Computed values

Compound & Symmetry & Method & Result \\
\hline
Ba2PdO2F2 & I4/mmm & r2SCAN & C11 154 GPa; C12 86.0 GPa; C13 52.7 GPa; C33 130 GPa; C44 35.8 GPa; C66 47.0 GPa \\
Ta5Nb2Co6 & R-3m & r2SCAN & ΔE_f -0.1 eV atom⁻¹ \\
NbAgAu2 & P4/mmm & r2SCAN & bulk modulus B 149 GPa \\
CsFeOsO6 & P312 & r2SCAN+U & computed E_g 0.8 eV \\
Ag7VF12 & R-3 & r2SCAN shifted to the HSE06 gap & index of refraction at 589 nm for light polarized perpendicular to the c-axis 1.24; n (E ∥ c, λ = 589 nm) 1.78 \\
TiRuPtCu & Pmmm & r2SCAN & volume per atom 14 Å³/atom \\
cubic Rb2Hg(CN)4 & - & r2SCAN+rVV10 shifted to the HSE06 gap & static index of refraction (electronic only) 1.51; ε_∞ 2.28; refractive index n (λ = 589 nm) 1.53; V-number 47; direct absorption onset at α = 1 μm⁻¹ 7.49 eV; computed absorption onset energy minus bandgap 0.05 eV \\
Ba2MgRhO6 & Fm-3m & r2SCAN & magnetization M 0.0 μB/atom \\
Ta4Ru5Rh & C2/m & r2SCAN & ħω_p 2.99 eV; root mean square (RMS) electron velocity on the Fermi surface 3.40 ×10⁵ m/s; interconnect figure of merit ρλ 21.2 ×10⁻¹⁶ Ω m²; ω_p,min 2.06 eV; Drude plasma energy (maximum over directions) 3.80 eV; resistivity × MFP along the best axis 13.9 ×10⁻¹⁶ Ω m² \\
Sc2RhIr & Fm-3m & r2SCAN & reflectance trough wavelength 420 nm; R at the reflectance dip 29 % \\
YMgCu & C2/m & r2SCAN & C44 49.2 GPa; C55 29.4 GPa; C66 28.2 GPa; C15 1.9 GPa; C25 -4.6 GPa; C35 6.4 GPa \\
Ba2MgGa4Ge3 & P-4m2 & r2SCAN & bulk modulus B 50 GPa \\
Ca2Ni3Sn & R-3m & r2SCAN & ΔE_f -0.2 eV atom⁻¹ \\
YFeNi4 & Cmmm & r2SCAN & σ_abs/V for a small spherical nanoparticle in water at λ = 400–700 nm 15 μm²/μm³; σ_abs/V for a small spherical nanoparticle in water at λ = 700–1350 nm 4.1 μm²/μm³ \\
HfBi & Cmcm & r2SCAN & σ_abs/V for a small spherical nanoparticle in water at λ = 400–700 nm 11 μm²/μm³; σ_abs/V for a small spherical nanoparticle in water at λ = 700–1350 nm 4.0 μm²/μm³ \\
Sr2(Se2O5)(SeO3) & P-1 & r2SCAN & r2SCAN band gap before spin-orbit correction 3.96 eV \\
ZrTa2Ir2Ga2 & R-3m & r2SCAN & Ta–Ir nearest-neighbor distance 2.60 Å; Ir–Ga nearest-neighbor distance 2.62 Å; Zr–Ga nearest-neighbor distance 2.90 Å \\
Ag4Au3Zn4 & Imm2 & r2SCAN & ħω_p 7.14 eV; root mean square (RMS) electron velocity on the Fermi surface 11.3 ×10⁵ m/s; interconnect figure of merit ρλ 11.5 ×10⁻¹⁶ Ω m²; ω_p,min 6.26 eV; Drude plasma energy (maximum over directions) 8.12 eV; resistivity × MFP along the best axis 9.55 ×10⁻¹⁶ Ω m² \\
Mo3Al4Ge2 & C2 & r2SCAN & ρλ along the worst axis 47.7 ×10⁻¹⁶ Ω m² \\
KNaMnSe3 & P-1 & HSE06 & computed bandgap E_g for a single spin orientation 3.01 eV \\
La5YMg4 & P4/mmm & r2SCAN & La 5d orbital occupancy per atom 2.7; barycentre of the filled part of the La 5d band referenced to the Fermi energy -1.06 eV; La 4f orbital occupancy per atom 0.1; barycentre of the filled part of the La 4f band referenced to the Fermi energy -0.60 eV; Y 4d orbital occupancy per atom 1.8; barycentre of the filled part of the Y 4d band referenced to the Fermi energy -0.78 eV \\
Tl2HfI4Br2 & C2/m & r2SCAN+rVV10 & ΔE_hull 13 meV/atom; cohesive energy per atom 3.30 eV atom⁻¹; ρ_calc 6.36 g/cm^3; SOC-corrected formation energy -1.013 eV atom⁻¹ \\
Nb2AuGa & P4/mmm & r2SCAN & Re ε_r at 633 nm wavelength -1.9; dielectric loss factor ε″ at 633 nm wavelength 19 \\
La5NS4 & R-3m & r2SCAN & La 5d orbital occupancy per atom 1.8; barycentre of the filled part of the La 5d band referenced to the Fermi energy -3.00 eV; La 4f orbital occupancy per atom 0.2; barycentre of the filled part of the La 4f band referenced to the Fermi energy -2.51 eV; N 2p orbital occupancy per atom 4.0; barycentre of the filled part of the N 2p band referenced to the Fermi energy -2.65 eV \\